Simulation summary

Crystal & Space group & Functional & Cell volume per atom [Å³/atom] \\
\hline
orthorhombic GaZnNS & Pmc2$_{1}$ & r2SCAN & 15 \\